diffusion of the Co self-interstitial in bulk CoSi2 | DFT-PBEsol (remark: the same calculation in r2SCAN missed its lab check) | activation barrier for migration: 2.58 eV